First-principles data

## Mg2HfGeO6 (#146), +2.4% uniaxial strain along [0001]
HSE06+BSE results
index of refraction n at a wavelength of 589 nm accounting for electron-hole attraction: 2.006